| crystal | case | theory | remark | shortest nonbonded distance from adsorbate H to surface O [Å] |
|---|---|---|---|---|
| SiMe3(NEt2) adsorbed on amorphous SiO2 with 2.1 OSiMe3 and 2.1 OH per nm² | coverage 0.69 × 10¹⁴ cm⁻², molecular state | r2SCAN+rVV10 | one small patch, and a learned potential made the glass; the surface is metastable, as it has a lower form | 2.58 |